formation of TaI₅(g) from 1/2 Ta₂I₁₀(s), P-1 molecular crystal, 1 f.u. per primitive unit cell, hypothetical packing using the Nb analogue as template
functional: r²SCAN-D4//rev-vdW-DF2
remark: the same calculation in rev-vdW-DF2 missed its lab check on differences between like compounds
static sublimation energy (no vibrations): 99.8 kJ/mol
sublimation enthalpy at 298 K: 94.9 kJ/mol

sublimation 1/2 Hf2(C5H12N3)6Cl2(s) → HfC15ClH36N9(g) (C5H12N3 has SMILES CN(C)C(=[N-])N(C)C), P-1 phase, molecular solid, 1 formula unit in each primitive cell
functional: r²SCAN-D4//rev-vdW-DF2
remark: the same calculation in rev-vdW-DF2 missed its lab check on differences between like compounds
static sublimation energy (no vibrations): 190.9 kJ/mol
sublimation enthalpy at 298 K (estimated as the static energy minus 2RT): 185.9 kJ/mol